Simulation summary

r²SCAN run on barium lanthanum ruthenium oxide (Ba2LaRuO6) in C2/m finished: ΔHf = -2.71 eV atom⁻¹
r2SCAN+rVV10 run on tin zinc oxide (Sn3ZnO4) in Pmm2, +3% biaxial strain in the (001) plane finished: computed energy gap = 1.07 eV
PBEsol run on Ta2O5 (tantala) in Pmm2 finished: lattice parameter along the a axis = 3.827 Å, unit-cell parameter b = 7.306 Å, lattice parameter c = 6.183 Å, mass density = 8.489 g/cm³, average nearest-neighbor distance = 1.930 Å, shortest Ta nearest-neighbor distance = 1.915 Å; vs experiment: Ta2O5 (rhombic): density 8.2 g/cm³
PBEsol run on cadmium zinc telluride (CdZnTe2) in P3m1, -1.5% biaxial strain in the (0001) plane finished: lattice parameter along the a axis = 4.344 Å, lattice parameter c = 7.375 Å, mass density = 5.966 g/cm³, average nearest-neighbor distance = 2.660 Å, min. Te–1NN distance = 2.622 Å, d_max from Te to its first coordination shell = 2.781 Å
SevenNet-l3i5 (machine-learned potential) run on iron cobalt nickel boride (FeCoNi2B4) in Pm finished: average volume per atom = 8.0 Å3/atom
PBE+U run on lithium manganese indium oxide (Li4Mn3In3O12) in F222 finished: lattice parameter along the a axis = 5.810 Å, unit-cell parameter b = 9.954 Å, lattice parameter c = 17.40 Å
PBE+D3(BJ) run on Mg2ZnCl6 in C2/m, -1% biaxial strain in the (001) plane finished: average volume per atom = 21.5 Å3/atom
PBEsol run on Ti-W-Cu compound Ti2W2Cu in Cm, -1% uniaxial strain along [010] finished: d_max from Ti to its first coordination shell = 3.202 Å, mean ε_trans = 0.436 %